GGA-PBEsol predicts that SbGaPAs (P3m1, No. 156) has a mean atomic volume of 26.7 Å³ per atom.
GGA-PBE predicts that ZnTiO3 (C2/m) (on the lattice of ZnSnO3) (remark: doubtful) has a directional harmonic mean hole mass ⟨1/m_h*⟩⁻¹ of 1.600 m0.
GGA-PBE predicts that Cr3Mn3Bi2 (P-6m2, No. 187) has a mean atomic volume of 15.8 Å³ per atom.
DFT-LDA gives Ba2CaOsO6 (Fm-3m) (at 12 GPa) a net magnetic moment μ of 0.05 μB/atom.
GLLB-SC gives K3Cu3As2 (R-3m, No. 166) (+1.5% biaxial strain in the (0001) plane) a directional harmonic mean hole mass ⟨1/m_h*⟩⁻¹ of 0.954 m0.
GGA-PBE gives rock salt cadmium(II) telluride a mean density of states in a window of roughly ±0.2 eV centred on E_F of 0.427 states/eV per atom and a ⟨v_F⟩ of 5.538 10⁵ m/s.
DFT-LDA gives SnGeSe2 (Pmc21, No. 26) (-0.5% biaxial strain in the (001) plane) a directional harmonic mean hole mass ⟨1/m_h*⟩⁻¹ of 0.278 m0, an E_strained − E_unstrained of 0.362 meV atom⁻¹ and a mean in-plane stress (negative in compression) of -0.493 GPa.
AM05 gives GeBi2Se2Te2 (I-4m2) a formation enthalpy of -0.11 eV per atom.
PET-OMat-S (machine-learned potential) gives Nb2TiMoO8 (Pmmm, No. 47) (remark: doubtful: it relaxed to a cell whose proportions differ from the given one's by over 8%) a bulk modulus of 203 GPa.
r2SCAN meta-GGA predicts that Ga4P3As (Amm2) has a mean atomic volume of 20.8 Å³ per atom.
GGA-PBEsol predicts that K3TaO8 (I-42m, No. 121) (+1.6% biaxial strain in the (001) plane, other dimensions held) (remark: doubtful) has a directional harmonic mean hole mass ⟨1/m_h*⟩⁻¹ of 3.882 m0.
Stillinger-Weber (force field) gives Cd6HgTe7 (R3m, No. 160) (+1.5% uniaxial strain along [0001]) an E_strained − E_unstrained of 1.362 meV atom⁻¹ and a tension-positive uniaxial stress of 0.878 GPa.
MACE-MPA-0 (machine-learned potential) gives B20 manganese silicide (P213, No. 198) (+1.6% uniaxial strain along [111], other dimensions held) an E_strained − E_unstrained of 2.991 meV atom⁻¹ and a tension-positive uniaxial stress of 5.031 GPa.
DFT-LDA gives Mn2CuAl (Pmmm, No. 47) (+0.75% shear strain between [010] and [100]) a net magnetic moment μ of 1.10 μB/atom.
r2SCAN meta-GGA gives SnSi3Ge4 (P-4m2, No. 115) (+1.6% uniaxial strain along [001]) a directional harmonic mean hole mass ⟨1/m_h*⟩⁻¹ of 0.118 m0, an E_strained − E_unstrained of 1.949 meV atom⁻¹ and a tension-positive uniaxial stress of 1.717 GPa.
GGA-PBE predicts that PtNiAl2 (Pmn21, No. 31) (-4.5% uniaxial strain along [010]) has a mean density of states in a window of roughly ±0.2 eV centred on E_F of 0.344 states/eV per atom, an E_strained − E_unstrained of 10.40 meV atom⁻¹ and a tension-positive uniaxial stress of -4.533 GPa.
GGA-PBEsol gives GeSi2N4 (Pm, No. 6) an a-axis length of 7.782 Å, a unit-cell parameter b of 2.978 Å, a lattice constant c of 7.798 Å, a density of 3.912 g/cc, an average nearest-neighbor distance of 1.761 Å and an angle β between the conventional lattice vectors a and c of 119.8 deg.
GGA-PBE gives LaZnPO (P4/nmm, No. 129) (+1% biaxial strain in the (100) plane) a directional harmonic mean hole mass ⟨1/m_h*⟩⁻¹ of 0.419 m0, an E_strained − E_unstrained of 1.611 meV atom⁻¹ and a mean in-plane stress (negative in compression) of 1.491 GPa.
DFT-LDA predicts that MgSnO2 (P4mm, No. 99) has a formation enthalpy of -2.01 eV per atom.
PET-OMAD-S (machine-learned potential) predicts that TaVO5 (P21/m, No. 11) (+4.5% shear strain between [100] and [010]) has an E_strained − E_unstrained of 2.903 meV atom⁻¹ and a shear stress of 2.092 GPa.
GGA-PBE gives Zn5S3SeTe (R3m, No. 160) (-3.6% biaxial strain in the (0001) plane) a strain perpendicular to the (0001) plane of 2.209 %.
GGA-PBEsol gives a sheet of W2S3Se an a-axis length of 3.177 Å, a unit-cell parameter b of 5.497 Å, an average nearest-neighbor distance of 2.418 Å and a vertical height h between the lowest and highest atoms of 3.291 Å.
GGA-PBE predicts that Rb2TaNbS6 (Fm-3m) has a density of 4.516 g/cc, an average nearest-neighbor distance of 2.646 Å, an a-axis length of 9.786 Å and a Rb-site bond length averaged over the 12 nearest neighbours of 3.460 Å.
GGA-PBE predicts that SnSiO4 (Pmn21, No. 31) (+1% biaxial strain in the (001) plane) has a directional harmonic mean hole mass ⟨1/m_h*⟩⁻¹ of 1.761 m0, an E_strained − E_unstrained of 2.181 meV atom⁻¹ and a mean in-plane stress (negative in compression) of 3.554 GPa.